Simulation summary

Crystal, Space group, Functional, Remark, Energy relative to the composition-weighted average of Ga3AlSbP3 and In3AlSbP3 in their Pm forms [meV atom⁻¹]
Al1 Ga2 In1 P3 Sb1, Pm, HSE, doubtful: it includes the strain energy of another functional's geometry, -8.011